First-principles data

transition-state theory with Eckart tunneling on r2SCAN-D4//ωB97X-D3(BJ) predicts that the gas-phase protolysis TiF4 + CH3CH2OH → Ti(CH3CH2O)F3 + HF (remark: the same calculation in ωB97M-V missed its lab check on rates) has a log10 rate constant (cm3 molecule-1 s-1, 100 °C, high-P limit) of -15.1, a log10 rate constant (cm3 molecule-1 s-1, 200 °C, high-P limit) of -14.9, a log10 rate constant (cm3 molecule-1 s-1, 300 °C, high-P limit) of -14.8 and a log10 rate constant (cm3 molecule-1 s-1, 400 °C, high-P limit) of -14.7.
transition-state theory with Eckart tunneling on PW6B95-D3(BJ)//ωB97X-D3(BJ) gives the gas-phase silylation Ir(EtCp)(CO)2 + SiH4 → Ir(SiH3)(CO)2 + EtCpH (EtCpH: 1-ethylcyclopentadiene) (remark: not checked against measurements) a log10 rate constant (cm3 molecule-1 s-1, 100 °C, high-P limit) of -32.4, a log10 rate constant (cm3 molecule-1 s-1, 200 °C, high-P limit) of -28.5, a log10 rate constant (cm3 molecule-1 s-1, 300 °C, high-P limit) of -25.8 and a log10 rate constant (cm3 molecule-1 s-1, 400 °C, high-P limit) of -24.0.
transition-state theory with Eckart tunneling on PW6B95-D3(BJ)//ωB97X-D3(BJ) predicts that the gas-phase protolysis Ti(CH3CH(CH3)O)4 + HI → Ti(CH3CH(CH3)O)3I + CH3CH(CH3)OH (remark: the same calculation in ωB97M-V missed its lab check on rates; overstated, as the saddle lies below the reactants; another path may be far faster) has a log10 rate constant (cm3 molecule-1 s-1, 100 °C, high-P limit) of -10.5, a log10 rate constant (cm3 molecule-1 s-1, 200 °C, high-P limit) of -11.2, a log10 rate constant (cm3 molecule-1 s-1, 300 °C, high-P limit) of -11.7 and a log10 rate constant (cm3 molecule-1 s-1, 400 °C, high-P limit) of -12.0.
transition-state theory with Eckart tunneling on CCSD(T)//ωB97X-D3(BJ) predicts that the gas-phase ligand exchange TiF4 + In(CH3)3 → Ti(CH3)F3 + In(CH3)2F (remark: not checked against measurements; a lower saddle may exist; overstated, as the saddle lies below the reactants; its basis overbinds saddles with such heavy atoms, so the barrier is probably too low) has a log10 rate constant (cm3 molecule-1 s-1, 100 °C, high-P limit) of -18.3, a log10 rate constant (cm3 molecule-1 s-1, 200 °C, high-P limit) of -16.2, a log10 rate constant (cm3 molecule-1 s-1, 300 °C, high-P limit) of -15.0 and a log10 rate constant (cm3 molecule-1 s-1, 400 °C, high-P limit) of -14.4.